| formula | symmetry | case | theory | remark | result |
|---|---|---|---|---|---|
| gas-phase reaction RuCp2 + Si(OH)3(Si(OH)3) → Ru(Si(OH)3)Cp + Si(OH)3(cyclo[CHCHCHCHCH]) | - | second reactant: a molecular model of an oxygen vacancy, which is an Si-Si bond; surface modeled: silica | r²SCAN-D4//ωB97X-D3(BJ) | not checked against measurements | enthalpy of the singlet transition state for step 1 of 2 relative to the separated reactants at 298 K 147.5 kJ/mol |
| aqueous [Ni(C10H12N2O8)(H2O)]²⁻ | - | octahedral, triplet, ligand bound by 2 amine N and 3 carboxyl O; ligand, in any protonation state: ethylenediaminetetraacetate | B3LYP-D4/C-PCM with no outer waters | a species may have a lower form | d(O–H) of the most positively charged hydrogen 0.969 Å; zero-point energy 690.5 kJ/mol; CN(Ni) 6 |
| OH–Si(111) with one OH on every atop site | - | band of the torsion of OH bonded to Si (mixed with the motion of the slab's own bonds; 6 modes per cell), 1.2 nm² cell | r²SCAN+rVV10 | not checked against measurements; this method's intensities are noisy on Si and Ge, and weak ones by twofold or more; an idealized termination | surface-normal component of the infrared intensity per cell 0.0 km/mol |
| Si–Si bond rupture in aqueous medium with HF₂⁻ as the etching species (silicon represented by the cluster SiH(SiH₃)₂–SiH₃) | - | 3 further explicit waters, etchant at 1 mol/L, associative path | r²SCAN-D4/SMD//B3LYP-D4 | this method missed its lab check | Gibbs energy of activation at 25 °C taken as the largest increase from the reactants or any preceding minimum 113.0 kJ/mol; base-10 logarithm of the per-bond Eyring rate in s⁻¹ at 25 °C and an etchant concentration of 1 mol L⁻¹ -7.0 |
| gaseous SiFI2 | - | name: fluorodiiodosilyl radical | ωB97X-D3(BJ) | - | zero-point vibrational energy (ZPVE) 0.132 eV |
| OH-terminated 4H-SiC(0001) (one OH per surface Si atom) | - | surface O atom (bonded to H and Si, and to Hf of the adsorbate; donating an H bond to O; level with the adsorbate-free surface's top heavy atom; one of 3 alike) beside intact adsorbed HfF4, coverage 1.02 per nm² | HSE06 ΔSCF on r²SCAN+rVV10 geometries | its lab check passed, but had no case like this; an idealized termination | O 1s core ionization energy (relative to the vacuum level of the surface with no adsorbate, calibrated using one experimental peak) 537.48 eV |
| sellaite (MgF₂) | - | silicon interstitial defect, in the growth that favours it most, with chemical potentials relative to the elements of 0 eV for Si | r²SCAN with HSE06 band edges | a lower state may be missing; not checked against measurements | defect formation energy at the valence band maximum (q = +1) 0.97 eV; defect formation energy at the valence band maximum (q = 0) 7.93 eV; defect formation energy at the valence band maximum (q = -1) 15.83 eV; defect formation energy at the valence band maximum (q = -2) 24.76 eV |
| dissociation of adsorbed SiHCl₃ into adsorbed SiCl₃ and H on Co(0001) | - | - | RPBE//rev-vdW-DF2 | the path may rise further; it probably has a faster way to split; only an estimate, as no saddle converged; further bonds break past the saddle; the reactant is unbound in this method, so this means little | forward activation barrier from the adsorbed reactant 0.94 eV |
| reaction B2H6(g) → 2 B(s) + 3 H2(g) | - | - | RPBE//rev-vdW-DF2 | not checked against measurements | ΔE_rxn (electronic) 0.27 eV; reaction free energy at 200 °C with each gas at 1 bar -1.01 eV; reaction free energy at 300 °C with each gas at 1 bar -1.21 eV; reaction free energy at 400 °C with each gas at 1 bar -1.42 eV |
| a free-standing (001) film of 6 cation layers cut from polar orthorhombic (Pca21) HfO2 | - | polar axis c, 1×2 cell, with 2 × (OH⁻ added on the positive face and H⁺ added on the negative face), doped with 2 Sc for Hf and 1 O vacancy per 52 Å² cell, dopants in the outermost cation layer at the polarization's positive face | r²SCAN on r²SCAN+rVV10 geometries | not checked against measurements; sensitive to the arrangement of H | doping-induced shift of the vacuum level at the positive polar face relative to that at the negative polar face -0.06 eV |
| MgPd5P | P4/mmm | r2SCAN structure | DFT-HSE06 | - | ballistic-limit conductance per cross-sectional area, current crossing the (001) plane 0.427 ×10¹⁵ S/m²; ballistic-limit conductance per cross-sectional area, current crossing the (100) plane 0.332 ×10¹⁵ S/m²; ballistic-limit conductance per cross-sectional area, current crossing the (110) plane 0.351 ×10¹⁵ S/m²; ballistic-limit conductance per cross-sectional area, current crossing the (101) plane 0.392 ×10¹⁵ S/m²; ballistic-limit conductance per cross-sectional area, current crossing the (111) plane 0.390 ×10¹⁵ S/m² |
| a free-standing (001) film of 8 cation layers cut from polar orthorhombic (Pca21) Hf0.5Zr0.5O2 | - | polar axis c, Hf and Zr in alternate planes, 1×2 cell, with 1 × (O²⁻ added on the positive face and O²⁻ taken off on the negative face) per 53 Å² cell | r²SCAN+rVV10 | not checked against measurements | interlayer relaxation between cation layers 7 and 8 relative to the bulk (numbered from the positive polar surface) 0.8 % |
| dissociation of adsorbed CHCHCHO into adsorbed CHCHCH and O on Cu(111) | - | - | harmonic transition-state theory on RPBE//rev-vdW-DF2 | - | log10 k_fwd (s⁻¹) at 200 °C -6.5; log10 k_fwd (s⁻¹) at 300 °C -3.2; log10 k_fwd (s⁻¹) at 400 °C -0.9; log10 k_b (s⁻¹ per site, unit coverages) at 300 °C 5.9 |
| gas-phase ion-pair formation e⁻ + WO2Me2 → WO2Me⁻ + CH3⁺ + e⁻ | - | - | CCSD(T)//ωB97X-D3(BJ) | not checked against measurements; some of this molecule's thresholds have a large triples correction | 0 K thermochemical threshold energy 11.31 eV |
| AlN | P63mc | recoiling N atom, wurtzite structure, bonded to 4 Al, 192-atom cell at 0 K, kicked along [-0.37 1 -0.63 0.32], 20° from pointing at a bonded neighbour, on a line that passes 0.7 Å from the Al atom 1.8 Å ahead, one trajectory after a recoil of 39.1 eV | r²SCAN molecular dynamics | - | potential energy relative to the perfect crystal at 292.74 fs 18.00 eV |
| Hf(NMe2)4 adsorbed on β-Si3N4(0001) with 6.0 F and 6.0 NH per nm² | - | coverage 0.67 per nm², intact | ωB97M-V//r²SCAN+rVV10 | not checked against measurements | adsorption energy (negative if bound) -0.75 eV |
| alpha-Al₂O₃ | R3̄c | iron atom occupying an aluminum lattice site, charge -2, spin 3/2, about C3 symmetry, nucleus: Fe with 6 O at 2.02 to 2.29 Å, part of the defect and with the most spin | DD-PBE0 on HSE06 geometries | - | ∫(ρ↑ − ρ↓) dV over the atom's Voronoi cell 2.825 electrons |
| gaseous Ni(CO)3(NCMe) | - | name: (acetonitrile)tricarbonylnickel | ωB97X-D3(BJ) | - | center–ligand internuclear distance R(Ni–C) 1.816 Å; Ni–N separation 2.005 Å; θ(C–Ni–C) 112 °; angle subtended at Ni by C and N 107 ° |
| zircon-type ZrSiO₄ | - | oxygen vacancy defect, charge +2, atom: Si with 4 O at 1.60 to 1.75 Å, 2.5 Å from the defect | PBEsol ΔSCF on r²SCAN geometries | such values missed their lab check; the frozen core may make Si's shifts 10 to 20% too large | Si 2p core-level shift relative to the perfect crystal 0.88 eV |
| reaction 3 MoH2Cp2(g) + SiCl4(g) + 8 H2(g) → Mo3Si(s) + 3 CpH(g) + 15/2 C2H4(g) + 4 HCl(g) | - | - | ωB97M-V with measured sublimation enthalpies and rev-vdW-DF2's formation energy of the solid | this method missed its lab check | enthalpy of reaction at 298 K 0.46 eV |
| Cu₂O(100) with 5.6 bridging OH/nm² (model of native copper oxide) | - | pyridine adsorbed, 1.43 nm² cell | optB88-vdW//r²SCAN+rVV10 | not checked against measurements | non-dissociative adsorption energy (negative if bound) -0.78 eV |
| organosilicate glass (SiCOH) with one methyl group to each Si (modelled as Si22C22O33H66) | - | reaction Si-O + HCl → Si-Cl + H-O of one molecule with one Si-O bond, at one 1.63 Å bond picked as typical, with the attacked Si bonded to 3 O and 1 C, and the leaving O to 2 Si at an angle of 145° to the bond | r²SCAN+rVV10 | the glass is a bond-switching model | ZPVE contribution to the reactant-complex energy (w.r.t. the infinitely separated molecule and glass) 0.05 eV; zero-point vibrational energy correction to the reaction energy (isolated molecule and bare glass as reactants) 0.13 eV |
| monoclinic HfO₂ | P2₁/c | fluorine atom occupying an oxygen lattice site neighboring a titanium atom occupying a hafnium lattice site, in its lowest form at each charge | DFT-HSE06 | its two charges lie on unlike sites or axes; not checked against measurements | (+/0) level relative to the valence band maximum 3.28 eV; pressure derivative of the (+1/0) level position above the valence-band maximum 19 meV/GPa; pressure coefficient of the (+1/0) transition level relative to the conduction band, as depth below the CBM -19 meV/GPa |
| EtNH2 adsorbed on bare cubic TaN(100), distorted | - | coverage 0.65 per nm², intact | r²SCAN+rVV10 | the thin slab distorts; the surface is metastable, as it has a lower form | shortest N-Ta bond length between adsorbate and surface 2.28 Å; largest-magnitude change in C-N bond length on adsorption (signed) 0.016 Å |